Formula & System & Theory & Remark & Log10 of the rate constant of crossing the barrier in s⁻¹ (from the adsorbed state, 100 °C) & Log10 of the rate constant of crossing the barrier in s⁻¹ (from the adsorbed state, 200 °C) & Log10 of the rate constant of crossing the barrier in s⁻¹ (from the adsorbed state, 300 °C) & Log10 of the rate constant of crossing the barrier in s⁻¹ (from the adsorbed state, 400 °C) \\
\hline
amorphous InGaZnO$_{4}$ with an areal OH density of 6.9 groups/nm² & reaction O-GaEt2* + H2O → O-GaEt(OH)* + C2H6 (co-reactant's ligand exchange; following O-H* + GaEt3 → O-GaEt2* + C2H6; the grafted Ga is bonded to two O of the surface), 1.16 nm² cell & transition-state theory on rev-vdW-DF2//r2SCAN+rVV10 & r2SCAN+rVV10 missed its lab check on barriers; a lower path may exist; one patch of a glass that a learned potential made; other bonds change too & -2.5 & 0.7 & 2.8 & 4.2 \\